- AlPd₄ (#198), Ni_Pd defect (site 1 of 2), 6.25% Ni-doped: DFT-PBEsol electronic density of states near the Fermi level (within about 0.4 eV) 0.748 states/eV per atom
- W₂VSi₆ (#139): SCAN+rVV10 electronic density of states near the Fermi level (within about 0.4 eV) 0.245 states/eV per atom
- Ga₂TiMg (#123), neutral V_Ti defect, calculated in a cell of 32 atoms: DFT-r2SCAN electronic density of states near the Fermi level (within about 0.4 eV) 0.393 states/eV per atom
- Ti2SnN (P63/mmc), neutral Ti vacancy, 32-atom cell: r2SCAN+SOC electronic density of states near the Fermi level (within about 0.4 eV) 0.605 states/eV per atom
- Ga₂IrCr (#225), Si_Ga defect, 1 out of 16: r2SCAN+rVV10 electronic density of states near the Fermi level (within about 0.4 eV) 0.400 states/eV per atom, near-EF spin polarization 54.80 %, total spin moment per cell 27.23 μB, highest spin moment of any atom 3.430 μB
- GaPdO₂ (#194): DFT-HSE06 electronic density of states near the Fermi level (within about 0.4 eV) 0.073 states/eV per atom
- Nb₃TiC₂N₂ (#139): rev-vdW-DF2 electronic density of states near the Fermi level (within about 0.4 eV) 0.418 states/eV per atom
- NiVSi (#62): DFT-r2SCAN electronic density of states near the Fermi level (within about 0.4 eV) 0.724 states/eV per atom
- Cu₄Pd₈Sc₃Y (#71): DFT-r2SCAN electronic density of states near the Fermi level (within about 0.4 eV) 0.305 states/eV per atom, energy relative to the composition-weighted average of ScPd₂Cu and YPd₂Cu in their I4/mmm forms 4.645 meV atom⁻¹
- CuPdRhTi (#47): DFT-HSE06 electronic density of states near the Fermi level (within about 0.4 eV) 0.236 states/eV per atom
- titanium trialuminide (#139), Bi_Ti defect (site 2 of 2), 12.5% Bi-doped: DFT (LDA) electronic density of states near the Fermi level (within about 0.4 eV) 0.394 states/eV per atom
- A15 Nb₃Si, Bi_Si defect, 12.5% Bi-doped: DFT-HSE06 electronic density of states near the Fermi level (within about 0.4 eV) 0.825 states/eV per atom
- CuAuSrGe₂ (#119), Si_Ge defect, 1 out of 10: DFT-r2SCAN electronic density of states near the Fermi level (within about 0.4 eV) 0.312 states/eV per atom
- Sc₃SiC (#221), neutral Oᵢ defect, calculated in a cell of 40 atoms: DFT-r2SCAN (remark: doubtful: the cells may differ in a second way, such as a distortion that only some of them made, so their differences needn't come from the stated change) electronic density of states near the Fermi level (within about 0.4 eV) 0.480 states/eV per atom
- Co₅Rh₃Ru₄ (#156): WC electronic density of states near the Fermi level (within about 0.4 eV) 1.232 states/eV per atom, near-EF spin polarization -2.33 %, highest spin moment of any atom 1.758 μB
- Ga₃Ag₄MgSr₂ (#115), neutral Gaᵢ defect, calculated in a cell of 30 atoms: DFT-PBEsol electronic density of states near the Fermi level (within about 0.4 eV) 0.472 states/eV per atom
- AuZr₂C (#194), neutral V_C defect, calculated in a cell of 32 atoms: OFR2 electronic density of states near the Fermi level (within about 0.4 eV) 0.714 states/eV per atom
- cerium orthoniobate (#15): PBEsol+SOC electronic density of states near the Fermi level (within about 0.4 eV) 1.294 states/eV per atom, highest spin moment of any atom 0.717 μB, maximum absolute m_orb over all atomic sites 0.808 μB
- PtCoSr₂N (#123), neutral Sr_Pt defect, calculated in a cell of 30 atoms: MGGAC electronic density of states near the Fermi level (within about 0.4 eV) 0.404 states/eV per atom
- Sr₁₀Si₁₀O (#12): rev-vdW-DF2 electronic density of states near the Fermi level (within about 0.4 eV) 0.316 states/eV per atom
- NbTaC (#156): DFT-r2SCAN electronic density of states near the Fermi level (within about 0.4 eV) 0.301 states/eV per atom
- orthorhombic cobalt diselenide (#58), Ni_Co defect, 1 out of 8: DFT-PBEsol electronic density of states near the Fermi level (within about 0.4 eV) 0.701 states/eV per atom
- Mo₂Ti₂S₇Te (#156), In_Ti defect (3-fold site), 1 out of 8: DFT-r2SCAN electronic density of states near the Fermi level (within about 0.4 eV) 0.273 states/eV per atom, near-EF spin polarization 5.12 %, total spin moment per cell 1.403 μB, highest spin moment of any atom 0.293 μB
- PdTa (#129), Y_Pd defect, 1 out of 16: DFT-r2SCAN electronic density of states near the Fermi level (within about 0.4 eV) 0.657 states/eV per atom
- AlZnNi₄Hf₂ (#164), Pb_Al defect, 1 out of 4: DFT-r2SCAN electronic density of states near the Fermi level (within about 0.4 eV) 0.565 states/eV per atom
- PtCoRuV (#47), neutral Vac_Pt defect, calculated in a cell of 32 atoms: r2SCAN+SOC electronic density of states near the Fermi level (within about 0.4 eV) 0.842 states/eV per atom
- Nb₄HfN₅ (#87), O_N defect (next to 2 Hf and 4 Nb), 1 out of 20: TM electronic density of states near the Fermi level (within about 0.4 eV) 0.321 states/eV per atom
- AgIr₃Sr₂Ge₄ (#21), neutral V_Ge defect (site 1 of 3), calculated in a cell of 30 atoms: DFT-HSE06 electronic density of states near the Fermi level (within about 0.4 eV) 0.470 states/eV per atom
- Ni₂H (#164), neutral V_Ni defect, calculated in a cell of 27 atoms: r2SCAN+rVV10 electronic density of states near the Fermi level (within about 0.4 eV) 0.913 states/eV per atom, near-EF spin polarization -58.25 %, highest spin moment of any atom 0.558 μB
- Sn4Bi2P (R-3m), neutral Sn vacancy (3-fold site), 28-atom cell: OFR2 electronic density of states near the Fermi level (within about 0.4 eV) 0.489 states/eV per atom
- Nb3Mo3AgAl (R3), neutral Ag-on-Mo antisite, 32-atom cell: DFT-HSE06 electronic density of states near the Fermi level (within about 0.4 eV) 0.682 states/eV per atom
- Mo3VS4Te4 (Imm2), neutral S vacancy (next to 3 Mo), 24-atom cell: DFT (LDA) electronic density of states near the Fermi level (within about 0.4 eV) 0.539 states/eV per atom